Calculated properties

Formula; Case; Functional; Energy relative to the unstrained cell [meV/atom]; Uniaxial stress, positive in tension [GPa]
rock-salt CaO; [110] axis strained uniaxially by +2.4%; DFT (PBEsol); 4.466; 4.403